Computed values

We ran PET-OMat-S (machine-learned potential) on Zn4SSe2Te (R3m) and found that its K_0 is 54 GPa.
When La2Au3Zn (Pmm2) is calculated with MACE-MPA-0 (machine-learned potential), the K_0 is 69 GPa.